Relaxed structures from a DFT study of Si on As's site at the As core of the 90° Shockley partial in AlAs (F-43m)

They can include metastable forms and reference structures, such as a clean host or a free molecule. Learned potentials proposed many of the starting structures, and made any amorphous part.

The defect in the dipole's cell (Al288As287Si, charge -1), relaxed in r2SCAN:
576
Lattice="19.6482 -19.728 0.0167 22.0094 19.728 -0.0284 0 0 16.0645" pbc="T T T"
Al 22.732 -16.024 0.012
As 15.682 -13.555 0.011
Al 18.008 -12.733 0.011
As 10.991 -10.262 0.023
As 17.98 -10.269 0.008
Al 20.304 -9.45 0.006
As 20.343 -6.987 0.006
As 27.233 -7.001 0
Al 22.663 -6.16 0.002
Al 29.543 -6.206 0.017
Al 8.612 -6.122 0.018
As 36.274 -3.797 -0.007
As 8.518 -3.666 0.018
As 22.795 -3.697 0
As 29.609 -3.742 0.007
Al 3.813 -2.862 0.01
Al 18.215 -2.869 0
Al 1.098 0.417 0.014
Al 7.931 0.403 0.038
As 35.476 2.833 0.012
As 21.203 2.875 -0.006
Al 23.535 3.711 -0.01
Al 37.796 3.708 -0.012
Al 16.692 3.755 -0.002
As 30.651 6.123 0.039
As 16.758 6.197 0.007
As 23.641 6.171 -0.002
Al 19.054 7.001 0
Al 25.972 6.987 0.003
Al 32.989 6.974 0.002
As 12.156 9.418 -0.011
As 19.069 9.453 0.006
As 26.003 9.453 0
Al 14.459 10.214 0.029
Al 21.368 10.283 -0.004
Al 28.329 10.282 0.011
As 21.323 12.743 -0.007
As 28.3 12.748 -0.005
Al 16.716 13.484 -0.001
Al 23.63 13.568 -0.011
As 23.511 16.027 -0.023
Al 18.879 16.829 -0.02
As 3.436 -0.415 0.072
Al 30.64 3.636 0.089
As 14.43 12.656 0.075
Al 31.931 -3.008 0.21
Al 13.98 0.614 0.25
As 32.496 -0.603 0.739
Al 11.654 0.605 1.359
As 34.787 -0.616 1.765
As 12.261 -3.574 1.858
As 28.849 -0.47 1.93
Al 24.373 0.426 1.933
As 10.972 2.931 1.92
As 16.978 -16.843 2.016
Al 19.29 -16.015 2.019
As 19.175 -13.557 2.016
As 26.067 -13.526 1.99
Al 14.478 -12.761 2.02
Al 21.488 -12.736 2.014
As 14.477 -10.277 2.014
As 21.454 -10.277 2.011
As 28.339 -10.278 1.996
Al 30.654 -9.523 2.008
Al 9.83 -9.396 2.035
Al 16.814 -9.447 2.017
Al 23.762 -9.448 2.01
As 30.644 -7.089 2.012
As 16.858 -6.978 2.021
As 23.793 -6.991 2.008
As 9.843 -6.903 2.023
Al 19.197 -6.16 2.015
Al 26.104 -6.182 2.004
Al 12.194 -6.058 1.953
As 5.03 -3.668 2.026
As 19.333 -3.697 2.019
As 26.202 -3.721 1.998
Al 35.149 -3.048 2.02
Al 21.674 -2.86 2.004
Al 28.513 -2.93 2.008
Al 14.705 -2.816 1.986
As 22.021 -0.41 1.99
Al 17.55 0.408 2.032
Al 39.322 0.432 1.975
As 4.227 2.87 1.999
As 17.774 2.868 2.006
As 24.7 2.877 1.992
Al 34.194 3.583 2.019
Al 20.077 3.703 2.007
Al 27.07 3.676 1.995
Al 6.491 3.754 1.963
Al 13.238 3.793 1.97
As 27.145 6.149 2.008
As 34.149 6.084 2.003
As 13.299 6.228 2.005
As 20.183 6.163 2.008
Al 8.717 7.01 1.956
Al 15.607 6.985 2.015
Al 22.492 6.999 2.007
Al 29.489 6.966 2.049
As 15.615 9.427 2.033
As 22.524 9.462 2.007
As 29.516 9.453 2.022
Al 17.909 10.252 2.015
Al 24.841 10.29 2.007
As 17.867 12.705 2.017
As 24.811 12.755 2.001
Al 20.156 13.547 2.003
Al 27.132 13.596 2.004
As 20.037 16.006 1.989
Al 22.323 16.849 1.985
As 21.991 19.304 1.988
Al 32.934 -6.305 2.121
Al 7.357 -2.789 2.06
As 15.275 -0.422 2.063
Al 4.644 0.424 2.055
As 31.764 2.781 2.149
As 7.023 -0.342 2.179
As 32.888 -3.87 2.257
Al 31.087 0.4 2.467
As 11.797 -0.387 3.675
Al 11.204 -2.758 3.928
As 38.119 -0.423 3.925
Al 27.711 0.411 3.891
Al 35.739 0.414 3.891
Al 9.868 3.783 3.949
As 20.443 -16.851 4.025
Al 22.745 -16.024 4.028
As 15.678 -13.565 4.023
As 22.632 -13.567 4.022
Al 18.005 -12.74 4.022
Al 24.931 -12.743 4.014
As 10.993 -10.273 4.035
As 17.982 -10.277 4.02
As 24.887 -10.291 4.016
Al 20.305 -9.455 4.019
Al 27.191 -9.494 4.008
Al 13.317 -9.4 4.014
As 27.188 -7.055 4.014
As 20.347 -6.994 4.017
As 13.339 -6.909 3.994
Al 29.504 -6.338 4.022
Al 22.664 -6.162 4.014
Al 15.7 -6.122 4.027
Al 8.685 -6.004 4.034
As 29.492 -3.919 4.006
As 15.805 -3.655 4.036
As 22.792 -3.703 4.01
As 8.715 -3.488 4.039
Al 3.793 -2.871 4.026
Al 18.189 -2.852 4.023
Al 25.113 -2.878 4.003
As 3.444 -0.42 4.018
As 25.405 -0.421 3.975
Al 1.124 0.423 4.001
Al 14.095 0.391 4.037
Al 20.921 0.421 4.027
As 28.217 2.839 4.03
As 14.328 2.863 3.964
As 21.215 2.875 4.012
As 35.452 2.859 4.009
As 7.566 3.013 3.997
Al 16.627 3.684 4.006
Al 23.545 3.71 4.003
Al 37.792 3.7 3.988
As 16.726 6.143 4.02
As 9.86 6.228 3.959
As 23.653 6.176 4.01
Al 12.158 7.014 4.007
Al 19.029 6.97 4.015
Al 25.983 7 4.013
Al 32.991 6.962 4.018
As 19.056 9.428 4.019
As 12.151 9.451 4.016
As 26.025 9.475 4.012
Al 14.465 10.207 4.047
Al 21.357 10.268 4.015
Al 28.355 10.325 4.02
As 21.316 12.729 4.011
As 28.361 12.813 4.008
Al 16.72 13.497 4.034
Al 23.621 13.558 4.006
As 23.497 16.017 3.995
Al 18.878 16.85 3.988
As 36.283 -3.775 4.051
As 18.58 -0.411 4.081
Al 30.627 3.624 4.146
As 30.649 6.111 4.08
As 14.447 12.643 4.091
Al 31.705 -3.046 4.264
Al 8.047 0.613 4.271
As 31.189 -0.626 4.799
Al 10.369 0.603 5.382
As 28.878 -0.619 5.779
As 34.807 -0.481 5.93
Al 39.3 0.421 5.942
As 10.982 2.936 5.936
As 16.957 -16.851 6.027
Al 19.278 -16.026 6.032
As 19.166 -13.565 6.033
As 26.065 -13.525 6.037
Al 14.512 -12.722 6.032
Al 21.481 -12.745 6.031
As 14.493 -10.251 6.019
As 21.446 -10.285 6.029
As 28.34 -10.278 6.018
Al 23.753 -9.458 6.022
Al 30.65 -9.503 6.043
Al 9.831 -9.399 6.042
Al 16.828 -9.439 6.027
As 16.871 -6.977 6.021
As 23.777 -7.004 6.025
As 9.842 -6.906 6.038
Al 19.207 -6.16 6.024
Al 26.089 -6.213 6.025
Al 12.191 -6.058 6.022
As 26.161 -3.762 6.022
As 5.008 -3.699 6.025
As 19.344 -3.703 6.019
As 12.251 -3.571 6.023
Al 28.473 -3.04 6.008
Al 21.683 -2.865 6.02
Al 35.121 -2.946 6.04
Al 7.322 -2.807 6.03
As 22.041 -0.418 6.026
Al 24.361 0.438 6.004
As 4.218 2.875 6.026
As 17.75 2.864 6.02
As 24.685 2.888 6.018
Al 13.27 3.724 5.98
Al 20.066 3.693 6.016
Al 27.041 3.701 6.02
Al 6.491 3.754 6.03
As 13.293 6.177 6.001
As 20.176 6.156 6.022
As 27.136 6.168 6.027
As 34.197 6.162 6.026
Al 8.719 7.005 5.98
Al 15.596 6.969 6.029
Al 22.489 6.988 6.019
As 22.521 9.451 6.021
As 29.512 9.469 6.034
Al 17.909 10.236 6.028
Al 24.838 10.277 6.02
As 17.876 12.687 6.03
As 24.802 12.739 6.013
Al 20.157 13.552 6.017
Al 27.121 13.574 6.011
As 20.037 16.016 6
Al 22.325 16.857 6.001
As 22.004 19.316 5.977
As 30.642 -7.066 6.053
Al 32.943 -6.297 6.111
Al 14.666 -2.793 6.063
As 6.75 -0.408 6.103
Al 4.476 0.414 6.064
Al 17.38 0.417 6.073
Al 34.273 3.694 6.053
Al 29.478 6.989 6.063
As 15.611 9.415 6.051
As 32.904 -3.857 6.199
As 14.994 -0.348 6.186
As 31.943 2.832 6.17
Al 32.589 0.446 6.498
As 10.223 -0.404 7.681
Al 10.839 -2.783 7.937
Al 27.95 0.412 7.928
Al 35.952 0.394 7.898
As 20.433 -16.854 8.042
Al 22.733 -16.024 8.045
As 15.68 -13.556 8.043
As 22.634 -13.562 8.039
Al 18.007 -12.734 8.043
Al 24.924 -12.701 8.031
As 17.98 -10.269 8.04
As 24.899 -10.252 8.032
Al 27.211 -9.456 8.026
Al 13.326 -9.424 8.032
Al 20.303 -9.45 8.038
As 13.369 -6.951 8.009
As 20.343 -6.987 8.038
As 27.231 -7.003 8.035
Al 22.664 -6.16 8.035
Al 8.612 -6.122 8.05
Al 15.72 -6.146 8.032
As 36.273 -3.797 8.029
As 15.855 -3.69 8.027
As 22.796 -3.697 8.031
Al 3.813 -2.862 8.043
Al 18.216 -2.869 8.032
Al 25.122 -2.864 8.027
As 18.586 -0.427 8.025
As 25.561 -0.418 7.951
As 38.26 -0.434 7.978
Al 1.099 0.417 8.048
Al 20.905 0.423 8.014
As 35.471 2.834 8.046
As 7.63 2.878 8.011
As 21.203 2.875 8.027
As 28.251 2.858 8.004
As 14.408 3.013 8.015
Al 23.534 3.712 8.027
Al 37.794 3.707 8.02
Al 9.886 3.765 7.951
Al 16.692 3.756 8.031
As 9.856 6.208 7.982
As 16.758 6.197 8.039
As 23.641 6.172 8.031
Al 12.163 6.98 8.01
Al 19.054 7.001 8.033
Al 25.972 6.987 8.039
Al 32.99 6.976 8.038
As 12.156 9.419 8.021
As 19.069 9.453 8.039
As 26.003 9.453 8.033
Al 21.369 10.283 8.03
Al 28.33 10.282 8.045
As 21.324 12.743 8.026
As 28.3 12.748 8.027
Al 16.716 13.483 8.031
Al 23.631 13.568 8.022
As 23.512 16.027 8.01
Al 18.878 16.829 8.012
As 10.991 -10.261 8.055
Al 29.542 -6.214 8.057
As 8.519 -3.666 8.05
As 29.606 -3.75 8.054
As 3.437 -0.415 8.104
Al 7.931 0.403 8.07
Al 30.644 3.64 8.132
As 30.653 6.125 8.066
Al 14.458 10.215 8.059
As 14.428 12.659 8.106
Al 31.923 -3.011 8.273
Al 13.979 0.614 8.283
As 32.454 -0.597 8.787
Al 11.654 0.605 9.392
As 34.764 -0.619 9.787
As 12.261 -3.574 9.89
As 16.975 -16.843 10.047
As 19.174 -13.557 10.048
As 26.066 -13.527 10.023
Al 21.486 -12.737 10.046
As 14.478 -10.274 10.047
As 21.453 -10.278 10.043
As 28.338 -10.28 10.029
Al 30.653 -9.525 10.042
Al 16.815 -9.446 10.049
Al 23.76 -9.449 10.043
As 30.642 -7.094 10.049
As 23.791 -6.992 10.041
Al 19.198 -6.159 10.047
Al 26.102 -6.183 10.041
Al 12.194 -6.057 9.985
As 26.201 -3.723 10.033
Al 21.676 -2.86 10.037
Al 14.706 -2.815 10.018
As 28.867 -0.477 9.973
As 22.027 -0.41 10.018
Al 24.38 0.425 9.969
Al 39.315 0.431 10.005
As 4.227 2.869 10.032
As 10.971 2.931 9.953
As 17.773 2.869 10.039
As 24.704 2.877 10.023
Al 20.077 3.703 10.04
Al 27.076 3.673 10.04
Al 6.491 3.753 9.995
Al 13.238 3.793 10.002
As 27.148 6.148 10.041
As 34.153 6.091 10.036
As 13.298 6.228 10.037
As 20.183 6.163 10.042
Al 8.716 7.008 9.989
Al 15.607 6.986 10.047
Al 22.492 6.998 10.041
As 22.524 9.462 10.04
Al 17.908 10.253 10.048
Al 24.842 10.29 10.04
As 17.866 12.706 10.049
As 24.811 12.755 10.034
Al 20.154 13.548 10.035
Al 27.132 13.596 10.037
As 20.035 16.007 10.021
Al 22.321 16.849 10.017
As 21.986 19.304 10.018
Al 19.288 -16.015 10.051
Al 14.479 -12.757 10.053
Al 9.83 -9.395 10.068
As 16.859 -6.976 10.053
As 9.843 -6.902 10.056
As 5.031 -3.668 10.059
As 19.335 -3.697 10.051
Al 35.13 -3.053 10.052
Al 28.511 -2.929 10.061
Al 7.358 -2.79 10.092
As 15.276 -0.421 10.095
Al 4.644 0.423 10.087
Al 17.551 0.408 10.065
Al 34.183 3.591 10.055
Al 29.493 6.963 10.083
As 15.613 9.428 10.064
As 29.517 9.452 10.053
Al 32.931 -6.302 10.154
As 7.024 -0.342 10.211
As 31.771 2.791 10.169
As 32.878 -3.878 10.308
Al 31.106 0.404 10.597
As 11.798 -0.387 11.708
Al 35.723 0.41 11.928
Al 24.929 -12.745 12.047
As 24.884 -10.295 12.048
Al 27.188 -9.498 12.041
Al 13.318 -9.397 12.047
As 27.183 -7.062 12.048
As 20.346 -6.995 12.049
As 13.34 -6.907 12.026
Al 22.663 -6.162 12.047
As 29.497 -3.929 12.043
As 22.791 -3.704 12.042
Al 25.111 -2.877 12.039
Al 11.204 -2.758 11.96
As 3.442 -0.42 12.049
As 25.409 -0.423 12.004
As 38.11 -0.423 11.953
Al 1.121 0.422 12.032
Al 27.729 0.387 11.952
As 14.328 2.863 11.996
As 21.217 2.874 12.044
As 35.446 2.859 12.041
As 7.566 3.012 12.029
Al 16.627 3.685 12.038
Al 23.549 3.707 12.036
Al 37.786 3.698 12.02
Al 9.868 3.782 11.982
As 9.86 6.227 11.992
As 23.655 6.174 12.043
Al 12.157 7.014 12.04
Al 19.028 6.971 12.048
Al 25.986 6.999 12.045
As 12.15 9.449 12.049
As 26.026 9.474 12.044
Al 21.356 10.269 12.047
As 21.314 12.729 12.042
As 28.362 12.811 12.04
Al 23.62 13.559 12.038
As 23.496 16.017 12.026
Al 18.871 16.851 12.019
As 20.441 -16.852 12.057
Al 22.743 -16.026 12.06
As 15.678 -13.565 12.055
As 22.63 -13.569 12.054
Al 18.005 -12.741 12.055
As 10.994 -10.27 12.068
As 17.982 -10.277 12.053
Al 20.304 -9.456 12.051
Al 29.496 -6.335 12.056
Al 15.7 -6.121 12.059
Al 8.686 -6.004 12.067
As 36.277 -3.772 12.081
As 15.806 -3.654 12.068
As 8.716 -3.488 12.071
Al 3.792 -2.872 12.057
Al 18.19 -2.852 12.055
As 18.583 -0.41 12.112
Al 14.095 0.391 12.07
Al 20.926 0.42 12.059
As 28.229 2.828 12.063
As 16.725 6.144 12.052
As 30.652 6.109 12.112
Al 32.991 6.964 12.051
As 19.055 9.428 12.051
Al 14.464 10.207 12.079
Al 28.357 10.323 12.053
As 14.445 12.639 12.121
Al 16.715 13.501 12.065
Al 30.643 3.617 12.183
Al 31.689 -2.965 12.302
Al 8.047 0.613 12.304
Si 31.164 -0.616 12.858
Al 10.369 0.602 13.414
As 28.917 -0.607 13.827
As 28.34 -10.28 14.05
Al 28.47 -3.007 14.024
As 34.816 -0.478 13.978
Al 24.365 0.433 14.034
Al 39.295 0.418 13.971
As 10.982 2.935 13.969
As 24.69 2.884 14.05
Al 13.27 3.724 14.013
Al 20.067 3.692 14.047
Al 27.049 3.697 14.045
As 13.293 6.176 14.034
Al 8.718 7.004 14.012
Al 22.49 6.988 14.049
As 24.801 12.739 14.044
Al 20.155 13.553 14.048
Al 27.121 13.573 14.042
As 20.034 16.016 14.03
Al 22.323 16.857 14.032
As 22.002 19.316 14.007
As 16.954 -16.853 14.058
Al 19.275 -16.027 14.063
As 19.166 -13.566 14.065
As 26.064 -13.526 14.069
Al 14.515 -12.717 14.063
Al 21.48 -12.746 14.063
As 21.445 -10.286 14.062
As 14.495 -10.247 14.051
Al 23.752 -9.459 14.054
Al 30.649 -9.502 14.076
Al 9.831 -9.399 14.074
Al 16.829 -9.437 14.059
As 30.643 -7.068 14.083
As 16.872 -6.976 14.053
As 23.776 -7.006 14.057
As 9.843 -6.906 14.071
Al 32.944 -6.296 14.143
Al 19.207 -6.16 14.057
Al 26.087 -6.21 14.056
Al 12.191 -6.058 14.055
As 26.164 -3.762 14.055
As 5.008 -3.699 14.057
As 19.343 -3.702 14.052
As 12.251 -3.571 14.055
Al 21.683 -2.866 14.053
Al 35.112 -2.941 14.071
Al 7.322 -2.807 14.062
Al 14.666 -2.793 14.095
As 6.749 -0.409 14.135
As 22.043 -0.419 14.058
Al 4.475 0.413 14.096
Al 17.382 0.417 14.104
As 4.217 2.875 14.057
As 17.75 2.864 14.051
Al 34.272 3.701 14.087
Al 6.491 3.753 14.063
As 20.176 6.155 14.054
As 27.138 6.166 14.059
As 34.203 6.169 14.057
Al 15.596 6.969 14.062
Al 29.48 6.986 14.094
As 15.61 9.415 14.084
As 22.52 9.451 14.053
As 29.513 9.467 14.067
Al 17.908 10.238 14.06
Al 24.838 10.277 14.051
As 17.874 12.688 14.06
As 32.903 -3.869 14.212
As 14.996 -0.348 14.218
As 31.956 2.847 14.212
Al 32.561 0.429 14.492
As 10.222 -0.405 15.713
Al 27.944 0.396 15.909
Al 35.964 0.395 15.928
As 13.369 -6.951 16.041
Al 10.839 -2.784 15.969
As 25.553 -0.416 15.995
As 38.27 -0.435 16.016
Al 20.906 0.422 16.045
As 28.248 2.849 16.034
As 7.63 2.878 16.043
As 14.408 3.013 16.048
Al 9.886 3.765 15.984
As 9.856 6.208 16.015
Al 12.163 6.98 16.043
As 20.432 -16.854 16.074
As 22.634 -13.562 16.072
Al 24.924 -12.701 16.063
As 24.9 -10.251 16.064
Al 27.212 -9.454 16.056
Al 13.326 -9.425 16.064
Al 15.72 -6.146 16.064
As 15.854 -3.69 16.06
Al 25.119 -2.862 16.052
As 18.586 -0.427 16.058
